According to LAK on r2SCAN geometries, an O atom (bonded to 3 In; 3.27 Å from the defect) at interstitial H (charge -1; as H on metal; nearest metals Zn at 1.6 Å, Ga at 2.0 Å, Zn at 3.0 Å, Zn at 3.1 Å and In at 3.2 Å) in underdense amorphous InGaZnO4 of density 5.53 g/cm³ (remark: such values missed their lab check; a learned potential made the glass; usually not the lowest form at this charge) has a ¹⁷O NMR quadrupolar coupling parameter C_Q of 3.54 MHz.
At the LAK on r2SCAN geometries level, an O atom (bonded to 1 In, 1 Ga and 1 Zn; 3.24 Å from the defect) at an O vacancy holding one H (charge -1; as H on metal; the missing O was bonded to 1 In and 2 Ga; nearest metals Ga at 1.5 Å, Ga at 1.7 Å, In at 2.7 Å, Zn at 3.1 Å and In at 3.5 Å) in amorphous In-Ga-Zn-O (In:Ga:Zn = 1:3:2) (remark: such values missed their lab check; a learned potential made the glass; metals trap two of the electrons, and in HSE06 such forms are almost never as stable as charge +1) shows a ¹⁷O NMR quadrupolar coupling parameter C_Q of 4.46 MHz.
According to HSE06 on r2SCAN geometries, an O atom (bonded to 3 Ga at 1.89 to 1.93 Å) in amorphous Ga2O3 (defect-free, quenched sample 3) (remark: such values missed their lab check; a learned potential made the glass) has a ¹⁷O NMR quadrupolar coupling parameter C_Q of 6.27 MHz.
At the HSE06 on r2SCAN geometries level, an O atom (bonded to 1 In, 1 Ga and 1 Zn; 3.57 Å from the defect) at interstitial H (charge -1; as H on metal; nearest metals In at 1.7 Å, In at 2.1 Å, Zn at 2.5 Å, In at 3.2 Å and In at 3.4 Å) in amorphous In-Ga-Zn oxide (In:Ga:Zn = 2:1:1) (remark: such values missed their lab check; a learned potential made the glass; usually not the lowest form at this charge; includes a lasting rearrangement of the glass) shows a ¹⁷O NMR quadrupolar coupling parameter C_Q of 4.90 MHz.
At the HSE06 on r2SCAN geometries level, an O atom (bonded to 3 In; 3.96 Å from the defect) at an O vacancy (charge +2; the missing O was bonded to 2 In and 1 Ga; nearest metals Ga at 1.9 Å, In at 2.2 Å, In at 2.2 Å, In at 3.4 Å and In at 3.8 Å) in amorphous In-Ga-Zn-O (In:Ga:Zn = 3:1:1) (remark: such values missed their lab check; a learned potential made the glass; includes a lasting rearrangement of the glass) shows a ¹⁷O NMR quadrupolar coupling parameter C_Q of -3.08 MHz.
At the r2SCAN with semicore states level, an O atom (bonded to 3 In and 1 Zn at 2.03 to 2.21 Å) in indium zinc oxide (amorphous, 5 In per 1 Zn) (quenched structure 2, no defects) (remark: such values missed their lab check; a learned potential made the glass) shows a ¹⁷O NMR quadrupolar coupling parameter C_Q of -1.68 MHz.
At the r2SCAN level, an O atom (bonded to 4 In; 2.79 Å from the defect) at interstitial H (charge +1; as a hydroxyl; nearest metals In at 2.5 Å, In at 2.6 Å, In at 2.7 Å, In at 2.7 Å and In at 2.7 Å) in amorphous In2O3 (remark: such values missed their lab check; a learned potential made the glass; the sign means little, as η is near 1) shows a ¹⁷O NMR quadrupolar coupling parameter C_Q of 1.92 MHz and an electric-field-gradient (EFG) asymmetry η of 0.98.